{"compound": "BN", "space_group": "#216", "system": "boron-site cobalt, charge -1, spin 3/2, about Td symmetry, nucleus: B with 4 N at 1.56 to 1.57 Å, 3.61 Å from the atom with the most spin, mean of 6 alike", "method": "HSE06", "boron-11 quadrupole coupling constant (QCC) [MHz]": -0.17, "atomic spin population (Voronoi partitioning) [electrons]": 0.000}
{"compound": "3C-SiC", "system": "vacancy–boron defect pair (V_C–B_C), 3C polytype, charge 0, spin 1/2, about Cs symmetry, nucleus: B with 4 Si at 1.92 to 1.97 Å, part of the defect, 4.62 Å from the atom with the most spin", "method": "HSE06", "boron-11 quadrupole coupling constant (QCC) [MHz]": 0.81, "asymmetry of the EFG tensor": 0.30, "atomic spin population (Voronoi partitioning) [electrons]": 0.001, "p-orbital spin population in the atom's PAW sphere [electrons]": 0.001}